Calculated properties

| Crystal | Symmetry | Case | Theory | Remark | Result |
|---|---|---|---|---|---|
| Sr2CaAlN3 | P4/mmm | - | HSE06 | - | mean density of states in a window of roughly ±0.2 eV centred on EF 0.076 states/eV per atom |
| MoTiCN | P4mm, #99 | using the TiNbCN cell parameters | r2SCAN | - | mean density of states in a window of roughly ±0.2 eV centred on EF 0.591 states/eV per atom |
| Ni₂RuMo | Pmm2, #25 | - | BLYP | - | mean density of states in a window of roughly ±0.2 eV centred on EF 0.996 states/eV per atom; mean carrier speed at the Fermi energy 2.673 10⁵ m/s |
| Nb4Mo3Pt | Pmmm | - | HSE06 | - | mean density of states in a window of roughly ±0.2 eV centred on EF 0.473 states/eV per atom |
| GaTaMnC | P-3m1, #164 | - | rev-vdW-DF2 | - | mean density of states in a window of roughly ±0.2 eV centred on EF 0.387 states/eV per atom; spin polarisation near the Fermi level -33.02 %; maximum local spin moment 2.271 Bohr magnetons |
| ScNb2Al | P4/mmm | - | optB86b-vdW | doubtful: the average over energy may be far from the value at the Fermi level itself, and can even change the other way | mean density of states in a window of roughly ±0.2 eV centred on EF 0.760 states/eV per atom |
| InLa₂Ge | Fm-3m, #225 | - | WC | - | mean density of states in a window of roughly ±0.2 eV centred on EF 0.836 states/eV per atom; mean carrier speed at the Fermi energy 4.113 10⁵ m/s |
| VTa₂Ge₆ | C222, #21 | - | PBEsol | - | mean density of states in a window of roughly ±0.2 eV centred on EF 0.454 states/eV per atom; isotropic shear modulus μ (Hill approximation) 114.5 GPa; aggregate Young's modulus Y (VRH) 277.4 GPa; VRH Poisson's ratio 0.211; longitudinal acoustic velocity (polycrystalline average) 5.534 km s⁻¹; polycrystalline transverse sound velocity 3.349 km s⁻¹ |
| Sn₂NiZnY | I-4m2, #119 | using the YZnNiGe₂ cell parameters | r²SCAN+rVV10 | - | mean density of states in a window of roughly ±0.2 eV centred on EF 0.196 states/eV per atom |
| RhPt₃Mo₄ | Cmm2, #35 | - | r²SCAN+rVV10 | - | mean density of states in a window of roughly ±0.2 eV centred on EF 0.515 states/eV per atom |
| Ru4NiAl5 | P4/mmm | - | PBEsol | - | mean density of states in a window of roughly ±0.2 eV centred on EF 0.634 states/eV per atom; isotropic shear modulus μ (Hill approximation) 109.1 GPa; aggregate Young's modulus Y (VRH) 278.7 GPa; C11 315.3 GPa; C12 157.6 GPa; C13 147.9 GPa |
| TiTe₃ (titanium tritelluride) | P2₁/m, #11 | - | r²SCAN+D3(BJ) | - | mean density of states in a window of roughly ±0.2 eV centred on EF 0.327 states/eV per atom |
| In₂AuPd | P-3m1, #164 | - | r2SCAN | - | mean density of states in a window of roughly ±0.2 eV centred on EF 0.403 states/eV per atom; mean carrier speed at the Fermi energy 9.524 10⁵ m/s |
| TiMoN | P4/nmm | - | MS-B86bl | - | mean density of states in a window of roughly ±0.2 eV centred on EF 0.570 states/eV per atom |
| LaInAlGe2 | P3m1 | on the lattice of SrInAlGe2 | HSE12s+SOC | - | mean density of states in a window of roughly ±0.2 eV centred on EF 0.418 states/eV per atom |
| HfSc₂S₄ | Cmmm, #65 | - | r2SCAN | - | mean density of states in a window of roughly ±0.2 eV centred on EF 0.417 states/eV per atom |
| InAgAu₄ | C2/m, #12 | -0.8% uniaxial deformation along [001] | optB86b-vdW | - | mean density of states in a window of roughly ±0.2 eV centred on EF 0.307 states/eV per atom |
| Pt₄MoHf | Pmmm, #47 | - | PBEsol | - | mean density of states in a window of roughly ±0.2 eV centred on EF 0.565 states/eV per atom; isotropic shear modulus μ (Hill approximation) 113.5 GPa; aggregate Young's modulus Y (VRH) 297.5 GPa; VRH Poisson's ratio 0.311; longitudinal acoustic velocity (polycrystalline average) 4.707 km s⁻¹; polycrystalline transverse sound velocity 2.465 km s⁻¹ |
| InCu₂Rh₃ | P4/mmm, #123 | using the Rh₃Zn₂In cell parameters | rev-vdW-DF2 | - | mean density of states in a window of roughly ±0.2 eV centred on EF 1.204 states/eV per atom; spin polarisation near the Fermi level -26.38 %; maximum local spin moment 0.693 Bohr magnetons |
| AlCu₅Ag₂ | I4/mmm, #139 | - | OFR2 | - | mean density of states in a window of roughly ±0.2 eV centred on EF 0.263 states/eV per atom |
| CdSb2 | I4122 | +1.5% biaxial strain in the (110) plane | optB86b-vdW | - | mean density of states in a window of roughly ±0.2 eV centred on EF 0.160 states/eV per atom |
| AgZrIn | P6₃/mmc, #194 | using the MgZrAg cell parameters | TM | - | mean density of states in a window of roughly ±0.2 eV centred on EF 0.703 states/eV per atom |
| MoCoN₂ | P6₃mc, #186 | - | r2SCAN | - | mean density of states in a window of roughly ±0.2 eV centred on EF 0.283 states/eV per atom; spin polarisation near the Fermi level -47.64 %; maximum local spin moment 2.214 Bohr magnetons |
| Cu₂AgMo | Pmm2, #25 | - | mBEEF | - | mean density of states in a window of roughly ±0.2 eV centred on EF 0.664 states/eV per atom; mean carrier speed at the Fermi energy 3.124 10⁵ m/s |